CoNiSi4 (Pmmn), (100) surface, 7.5 Å film
functional: DFT-r2SCAN
mean distance to the nearest neighbour: 2.300 Å
distance between the film's outermost nuclei: 5.782 Å
shortest distance between two atoms: 2.278 Å